r2SCAN+U gives orthorhombic Cs₂VF₆ (Immm, orthorhombic) a constant-volume specific heat capacity at 298 K of 0.452 J/(g K).